DFT results

Crystal; Symmetry; Functional; Spontaneous polarisation [μC/cm²]
Li₂Al₄NbVN₈; P2₁, no. 4; r²SCAN, at 0 K, by one route; 95.6
NbSI₃; C2, no. 5; r²SCAN+rVV10, at 0 K, by one route; 33.0
Ca₂FeNbO₆; R3, no. 146; r²SCAN+U, at 0 K, by one route; 39.3
WSb₂O₆; Fmm2, no. 42; r²SCAN, at 0 K, by one route; 136.8
KBiTi₂O₆; Pma2, no. 28; r²SCAN, at 0 K, by one route; 107.2
BaO; P63/mmc; r²SCAN, at 0 K, by one route; 0